First-principles data

Crystal, Space group, Case, observed, Functional, Remark, Electron band mass [mₑ]
SrCaSn2O6, Fm-3m, at 7.5 GPa, -, r²SCAN, -, 0.26
Sr2ZrTiO6, P4/mcc, +3% biaxial strain in the (001) plane, -, PBEsol, -, 0.73
SnGe2O6, C222, -, -, PBEsol, -, 0.39
SnSi5C6, P3m1, -, -, GFN1-xTB (tight binding), -, 0.83
BaAg2SnS4, I222, "+4.5% shear, axes [100] and [010]", -, PBE, -, 0.33
Y2GaAlO6, Cm, -, -, PBEsol, -, 0.44
In2GaYN4, Pm, -2% strain applied along the [001] axis, -, r²SCAN, -, 0.15
rhombohedral Al4C3, R-3m, -, -, GLLB-SC, -, 0.38
Pb2SnTiO6, P4mm, -, -, LDA+U, -, 0.39
In2Ga3AlAs6, P1, "biaxial ε∥ = +1.2%, (001) plane", -, r²SCAN, -, 0.05
wurtzite CdS, P6_3mc, -, electron mass = 0.21 m_e (hexagonal), PBEsol, -, 0.12
Ge3Si3N8, Imm2, +0.75% strain applied along the [100] axis, -, PBE+D3(BJ), -, 0.37
BaTiO3, C222_1, "biaxial ε∥ = +0.8%, (001) plane", "unstrained BaTiO3 (phase not stated): electron mass = 10 m_e (smallest effective mass, slightly oxygen-deficient)", PBE, -, 0.71
double perovskite MgLa2TiO6, -, -, -, LDA, -, 2.08
lonsdaleite (C), P6_3/mmc, external pressure of 2 GPa, "C (diamond, Fd-3m) at ambient pressure: electron mass = 0.386 m_e (single crystal, conductivity, time-resolved cyclotron resonance)", rSCAN, -, 0.37
cubic CaHfO3, -, -, -, rSCAN, -, 0.52
RbKAu6S4, Cm, "-2.25% uniaxial strain along [001], other dimensions held", -, PBE, -, 0.37
Ag2TaNbO6, R-3, -, -, PBEsol, -, 0.44
Ba3SrTa2O9, P-3m1, -, -, r²SCAN, -, 0.71
Tl6NbAsSe8, P-43m, -, -, PBE, -, 0.40
ScSbSeTe2, P2_1/m, -, -, PBE+D3(BJ), -, 0.74
paraelectric CsH2PO4, -, "+1.12% shear, axes [001] and [010]", -, LDA, -, 0.46
BaPbHf2O6, P4/mmm, -, -, r2SCAN+rVV10, -, 0.80
AgCuBr2, P3m1, -, -, PBEsol, -, 0.12
BaSrHfZrO6, Pmmm, "+1.5% shear, axes [001] and [010]", -, PBEsol, "doubtful: the cells may differ in a second way, such as a distortion that only some of them made, so their differences needn't come from the stated change", 0.48
W4Se7S, Cm, -3% biaxial strain in the (001) plane, -, PBE+D3(BJ), -, 0.42
Na3V6N11, P4bm, -1% strain applied along the [100] axis, -, r2SCAN+D3(BJ), -, 1.67
wurtzite AlSb, -, "biaxial ε∥ = +1%, (11-20) plane", unstrained AlSb (F-43m): electron mass = 0.3 m_e (approximate), PBEsol, doubtful, 0.15
GeTeO4, Cmmm, -, -, LDA, -, 0.84
K4LiInF8, C2/m, -, -, PBE+D4, -, 0.91
Pb2HfZrO6, I4mm, at 5 GPa, -, optB88-vdW, -, 0.29
ScGaGeSiO7, P1, "biaxial ε∥ = -3%, (001) plane", -, LDA, -, 0.47